Computed values

Rb2IrN2 [P-3m1], (11-20) surface
functional: r2SCAN meta-GGA
electron work function: 2.3 eV

MgZr3Zn4 [I4/mmm], (314) surface
functional: r2SCAN meta-GGA
electron work function: 3.8 eV

Sc3MgO [No. 221], (221) face
functional: r2SCAN meta-GGA
electron work function: 3.6 eV

Ca2Zn3Al6 [P-62m], (10-11) surface
functional: r2SCAN meta-GGA
electron work function: 3.6 eV

TiCo4Al3 [No. 139], (100) face
functional: r2SCAN meta-GGA
electron work function: 4.8 eV

Cs6HgO2 [No. 162], (10-11) face
functional: r²SCAN+rVV10
electron work function: 1.9 eV

AgSn2Se3 [No. 71], (112) face
functional: r²SCAN+rVV10
electron work function: 4.8 eV

Mn3Fe [Immm], (010) surface
functional: r2SCAN meta-GGA
electron work function: 4.5 eV

DyCu4Zn2 [I4/mmm], (001) surface
functional: r2SCAN meta-GGA
electron work function: 4.0 eV

Pd5CuIn2 [No. 55], (041) face
functional: r2SCAN meta-GGA
electron work function: 4.6 eV

Ca4Rh3 [C2/c], (11-1) surface
functional: r2SCAN meta-GGA
electron work function: 2.7 eV

V4MoMn [No. 123], (203) face
functional: r2SCAN meta-GGA
electron work function: 4.0 eV

Ti5Ru [No. 12], (10-1) face
functional: r2SCAN meta-GGA
electron work function: 3.4 eV

Mn3FeGe2 [Ibam], (010) surface
functional: r²SCAN+rVV10
electron work function: 4.2 eV

HfTiN [No. 65], (021) face
functional: r2SCAN meta-GGA
electron work function: 4.1 eV

Hf2Sn [No. 62], (210) face
functional: r2SCAN meta-GGA
electron work function: 4.2 eV

Ni2Pd [Immm], (110) surface
functional: r2SCAN meta-GGA
electron work function: 4.8 eV

DyFe2Si2 [No. 139], (116) face
functional: r2SCAN meta-GGA
electron work function: 4.0 eV

Sc3AsTe3 [No. 11], (100) face
functional: r²SCAN+rVV10
electron work function: 5.2 eV

NaBC [No. 194], (0001) face
functional: r2SCAN meta-GGA
electron work function: 3.0 eV

Y2Ge5 [No. 59], (110) face
functional: r2SCAN meta-GGA
electron work function: 3.8 eV

YSn2 [Cmcm], (101) surface
functional: r2SCAN meta-GGA
electron work function: 3.8 eV

Pr12MgNi6 [No. 204], (211) face, spin-paired calculation
functional: r2SCAN meta-GGA
electron work function: 2.8 eV

Sc8C2N3 [No. 12], (310) face
functional: DFT (PBEsol)
electron work function: 3.3 eV

Y6Ir5 [Immm], (011) surface
functional: r²SCAN+rVV10
electron work function: 2.9 eV

Ag2TeS2 [No. 12], (110) face
functional: r²SCAN+rVV10
electron work function: 4.5 eV

Pd3S [No. 63], (112) face
functional: r²SCAN+rVV10
electron work function: 5.2 eV

Cu4Zn3Ga [No. 123], (113) face
functional: r2SCAN meta-GGA
electron work function: 4.5 eV

Nb2S [No. 12], (001) face
functional: r2SCAN meta-GGA
electron work function: 3.6 eV

MoCo3 [P-6m2], (11-24) surface
functional: r2SCAN meta-GGA
electron work function: 4.0 eV

InAs2Se6 [No. 15], (130) face
functional: r²SCAN+rVV10
electron work function: 5.4 eV

Ni2In3 [P-3m1], (11-20) surface, no spin
functional: r2SCAN meta-GGA
electron work function: 4.5 eV